Compound  Symmetry  System  Functional  Remark  Result  experimental value
WSeTe  -  two-dimensional (2D) nanosheet  DFT (PBE)  -  electron band mass 0.37 m_e  -
In2GaSb3  P3m1  -  PET-MAD-S 1.6 (machine-learned potential)  -  bulk modulus K 44 GPa  -
Pb2LaTaO6  R-3  -  MACE-MPA-0+D3(BJ) (machine-learned potential)  -  Voigt–Reuss–Hill shear modulus 35.72 GPa; Hill Young's modulus EH 97.03 GPa; elastic constant C11 159.5 GPa; elastic constant C12 101.5 GPa; elastic constant C13 81.19 GPa; elastic constant C33 179.3 GPa  -
ZrTa3N4  R-3m, #166  pressure: 2 GPa  DFT (PBE)  -  unit-cell edge length a 3.151 Å; c-axis lattice parameter 30.77 Å; density 12.99 g/cm3; nearest-neighbor distance averaged over all atoms 2.208 Å; mean distance d_avg of the 6 nearest atoms from the Ta site 2.206 Å  -
InGaAsSb  Pmm2, #25  -  DFT (PBEsol)  -  unit-cell edge length a 4.287 Å; b-axis length 4.326 Å; c-axis lattice parameter 6.124 Å; density 5.574 g/cm3; nearest-neighbor distance averaged over all atoms 2.582 Å; minimum distance from Sb to its nearest neighbors 2.636 Å  -
Li3Ge  Fm-3m  -  DFT (PBEsol)  -  lowest zone-center optical phonon frequency (negative if imaginary) 226.8 cm-1  -
RhCo  Pm-3m, #221  -  DFT (PBE)  -  mean Fermi velocity ⟨vF⟩ 3.025 10⁵ m/s; spin polarisation near the Fermi level -82.37 %; maximum local spin moment 2.193 Bohr magnetons; relative energy E_rel (reference: P-3m1 structure) 90.00 meV/atom  -
Fe2PtPd  Pmmm  -  DFT-LDA  -  D(E) averaged from about 0.2 eV below to about 0.2 eV above EF 0.703 states/eV per atom; mean Fermi velocity ⟨vF⟩ 4.112 10⁵ m/s; spin polarisation near the Fermi level -30.14 %; maximum local spin moment 2.701 Bohr magnetons  -
BiTaSe4  P2/m, #10  -  PBE+D3(BJ)  -  D(E) averaged from about 0.2 eV below to about 0.2 eV above EF 0.175 states/eV per atom  -
MoAg  Cmmm, #65  -  r2SCAN meta-GGA  -  mean atomic volume 16.2 Å³/atom  -
TiCo2Al  P4/mmm, #123  +2% equibiaxial strain in (110)  EAM (force field)  -  mean atomic volume 13.8 Å³/atom  -
HfZr2TiO8  Cmm2, #35  -4.5% (001) biaxial strain, out-of-plane dimension fixed  HSE06 hybrid DFT  -  theoretical Eg^dir 4.665 eV  -
IrV3O6  R3m, #160  -3% equibiaxial strain in (0001)  DFT (PBE)  -  unit-cell edge length a 5.894 Å; c-axis lattice parameter 21.13 Å; density 3.455 g/cm3; nearest-neighbor distance averaged over all atoms 1.744 Å; minimum distance from O to its nearest neighbors 1.693 Å; d_max from O to its first coordination shell 1.809 Å  -
rutile NbO2  P42/mnm  -  DFT (PBEsol)  -  bulk modulus K 254 GPa  NbO2 (tetragonal, I41/a): bulk modulus = 234.55 GPa (298 K, isothermal, Hill average from single-crystal constants, ultrasonic pulse)
Ge2SeTe  P4/mmm, #123  pressure: 2 GPa  PET-MAD-S 1.6 (machine-learned potential)  -  mean atomic volume 23.8 Å³/atom  -
LiOH  P4/nmm, #129  +1.5% strain applied along the [100] axis  PBE+D3(BJ)  -  ε(0) 7.0  -
BiSb3Se3Te3  -  sheet, +2% uniaxial strain in its plane, at right angles to a shortest lattice vector  PBE+D3(BJ)  -  theoretical bandgap 0.78 eV  -
Al4N3Sb  P3m1, #156  -  r2SCAN+D3(BJ)  doubtful: the cell may not be fully relaxed  heat of formation -0.76 eV/atom  -
Cs2Co2ZnO4  C2/c, #15  -  PBE+U  -  maximum local spin moment 2.610 Bohr magnetons  -
TaSiAs  P4/nmm  -0.5% biaxial strain in the (001) plane  DFT (PBEsol)  -  theoretical bandgap 0.00 eV  -
Sc3InAlN5  Cm, #8  -  DFT (PBEsol)  -  theoretical Eg^dir 1.425 eV  -
MgCdZn2S4  P3m1, #156  -3% strain applied along the [0001] axis  MACE-MPA-0 (machine-learned potential)  -  mean atomic volume 22.1 Å³/atom  -
Nb2AlC MAX phase  P63/mmc  -  DFT (PBE)  -  D(E) averaged from about 0.2 eV below to about 0.2 eV above EF 0.406 states/eV per atom  -
In2GaP3  P3m1, #156  -  r2SCAN meta-GGA  -  Debye temperature from elastic constants 338.9 K  -
Mg3Cd5Te8  Amm2, #38  Amm2 site ordering, fraction of unlike pairs = 54%  HSE06@PBE  -  theoretical Eg^dir 1.857 eV  -
SnSi4C5  P3m1, #156  +1.5% equibiaxial strain in (0001)  r2SCAN meta-GGA  -  electron band mass 0.33 m_e  -
WCoSi  P3112, #151  -  DFT-LDA  -  density 12.12 g/cm3; nearest-neighbor distance averaged over all atoms 2.448 Å; unit-cell edge length a 4.561 Å; c-axis lattice parameter 6.178 Å; mean distance d_avg of the 12 nearest atoms from the Si site 2.616 Å  -
P2Pd  I4/mmm, #139  -  PBE+D3(BJ)  -  mean atomic volume 14.5 Å³/atom  -
WCrB8  C2/m, #12  -  MACE-MPA-0 (machine-learned potential)  -  Voigt–Reuss–Hill shear modulus 218.9 GPa; Hill Young's modulus EH 529.7 GPa  -
Cs2HgCl4  P21  -  DFT (PBEsol)  -  density 4.036 g/cm3; nearest-neighbor distance averaged over all atoms 2.758 Å; unit-cell edge length a 7.428 Å; b-axis length 7.361 Å; c-axis lattice parameter 9.719 Å; β (conventional cell) 109.6 deg  -
MnAgP  P-62m, #189  -  MACE-MPA-0 (machine-learned potential)  not the ground state  lowest zone-center optical phonon frequency (negative if imaginary) -74.19 cm-1  -
Pt2Fe3  I4/mmm, #139  -  DFT (PBEsol)  -  D(E) averaged from about 0.2 eV below to about 0.2 eV above EF 0.845 states/eV per atom; spin polarisation near the Fermi level -38.09 %; maximum local spin moment 2.814 Bohr magnetons  -